{"formula": "Ti10Ge3As3", "sg": "P-62m", "xc": "DFT-LDA", "surface energy of the most stable facet and termination [J m-2]": 1.38, "work function of the most stable termination of the lowest-energy surface [eV]": 4.30}
{"formula": "Sc5Bi4Se", "sg": "I4/mmm", "xc": "r2SCAN+rVV10", "surface energy of the most stable facet and termination [J m-2]": 0.61, "work function of the most stable termination of the lowest-energy surface [eV]": 3.99}
{"formula": "CuSrO2", "sg": "Cmcm", "xc": "DFT (r2SCAN)", "surface energy of the most stable facet and termination [J m-2]": 0.79}
{"formula": "Zn3MoZr4", "sg": "Im-3m", "xc": "DFT (r2SCAN)", "surface energy of the most stable facet and termination [J m-2]": 1.64, "work function of the most stable termination of the lowest-energy surface [eV]": 4.02}